- CsPbSe3 in P-1: DSH computed band gap 1.56 eV
- Ca6HfS8 in Fm-3m, no. 225: r2SCAN meta-GGA atomic volume 24.0 Å³ per atom
- MgZnCuInS4 in I-4, no. 82, +4.5% shear strain between [001] and [110]: DFT (PBEsol) (remark: without LO-TO splitting) highest Γ-point phonon frequency 351 1/cm
- KAgZn3O4 in Cm, no. 8, +0.8% biaxial strain in the (010) plane: HSE06 hybrid DFT largest Ag–ligand distance in the first coordination shell 2.341 Å, strain component in the direction normal to (010) -0.677 %